Simulation summary

Compound  Symmetry  Theory  Volume [Å³/atom]
Na2SnSe3  P21/c, no. 14  r2SCAN+rVV10  27.3
Lu2MnSe4  Fd-3m, no. 227  DFT-PBE  26.8
Tl2ZnBr4  P21/m, no. 11  r2SCAN+rVV10  31.6
Au2Ga2Bi  P-3m1  DFT-r2SCAN  22.1
HfZrTi4  P6/mmm, no. 191  DFT-r2SCAN  19.1
VMnB2  P21/m, no. 11  DFT-r2SCAN  8.8
CdGeN2  I-42d  DFT-r2SCAN  13.1
YMnNi  P21/m  DFT-r2SCAN  18.6
NaCoSnO4  P4122, no. 91  DFT-r2SCAN  11.6
TiNbVMo  F-43m, no. 216  DFT-PBE  16.1
MnAs2Se2S2  C2/c, no. 15  r2SCAN+rVV10  22.7
La3Cu3Bi4  I-43d, no. 220  r2SCAN+rVV10  25.2
Pt2CuGa4  P4/mmm, no. 123  DFT-r2SCAN  15.6
Ce2Mn2Fe15  R-3m  DFT-PBE  13.2
Mg2CoF6  P42/mnm, no. 136  r2SCAN+U  11.1
MgIrZn2  Fm-3m, no. 225  DFT-r2SCAN  14.4
LuCuP2Se6  P21  r2SCAN+rVV10  25.2
CsFeCr4Se8  C2/m, no. 12  DFT-r2SCAN  22.4
CoFe2SiN4  Pmn21, no. 31  DFT-r2SCAN  10.7
ZrPtGa  Pnma, no. 62  DFT-r2SCAN  17.6
Fe2O3(OH)  C2/m, no. 12  r2SCAN+U  9.0
LaPtGa  P213, no. 198  DFT-r2SCAN  24.0
Cr2O3F  Cmcm  r2SCAN+U  10.0
BaSr2Ag3P3  P6322, no. 182  DFT-r2SCAN  24.4